* SrZn5 (P6/mmm): PBEsol DOS near E_F (about ±0.2 eV) 0.396 states/eV per atom, Hill shear modulus 36.73 GPa, modulus of elasticity (Hill average) 92.84 GPa, c11 97.03 GPa, c12 46.02 GPa, c13 41.67 GPa
* ZrVC2 (R-3m, rhombohedral): PW91 DOS near E_F (about ±0.2 eV) 0.438 states/eV per atom, mean Fermi speed 4.046 10⁵ m/s